Calculated properties

C14 Laves phase Cu3Mg2Si by r²SCAN -> reflectance (λ = 450 nm) 64 %, reflectance (λ = 550 nm) 63 %, reflectance (λ = 633 nm) 57 %, reflectance (λ = 650 nm) 57 %